At the rev-vdW-DF2 level, trigonal Sc₅FePo₆ in P3̄1m (remark: not the ground state) shows an electronic DOS in a window of about ±0.4 eV centered on the Fermi energy of 0.876 states/eV per atom, a DOS spin polarization near EF of -21.90 % and a largest atomic spin magnetic moment of 2.637 μB.
According to PBEsol, hexagonal Ta₃C₂P in P6₃/mmc (on the lattice of Zr3C2P) has an electronic DOS in a window of about ±0.4 eV centered on the Fermi energy of 0.506 states/eV per atom.
At the rSCAN level, Sr4PdPt3As4 in C2 shows an electronic DOS in a window of about ±0.4 eV centered on the Fermi energy of 0.400 states/eV per atom.
At the r2SCAN level, tetragonal Zr₃TaV₄Ge₄ in I4mm shows an electronic DOS in a window of about ±0.4 eV centered on the Fermi energy of 0.446 states/eV per atom.
At the PBEsol level, Sc3CoCu2 in P2/m shows an electronic DOS in a window of about ±0.4 eV centered on the Fermi energy of 0.704 states/eV per atom, a DOS spin polarization near EF of 0.09 % and a largest atomic spin magnetic moment of 0.270 μB.
At the mBEEF level, trigonal Hg₄BiSb₇ in P3m1 shows an electronic DOS in a window of about ±0.4 eV centered on the Fermi energy of 0.330 states/eV per atom and a ΔE_mix vs. P3̄m1 HgSb₂ and P3̄m1 HgBi₂ of 1.588 meV atom⁻¹.
At the PBEsol level, tetragonal MnV₂ in I4₁/amd shows an electronic DOS in a window of about ±0.4 eV centered on the Fermi energy of 0.892 states/eV per atom, a DOS spin polarization near EF of 15.70 %, a highest zone-center phonon frequency of the computed cell of 477.5 cm^-1 and a largest atomic spin magnetic moment of 2.171 μB.
At the r²SCAN+rVV10 level, tetragonal Sc₆CoNi₃Zn₂ in I4mm (-0.8% biaxial strain in the (001) plane) shows an electronic DOS in a window of about ±0.4 eV centered on the Fermi energy of 0.629 states/eV per atom, a strain energy of 1.385 meV atom⁻¹ and an average of the two in-plane principal stresses (tension taken as positive) of -1.574 GPa.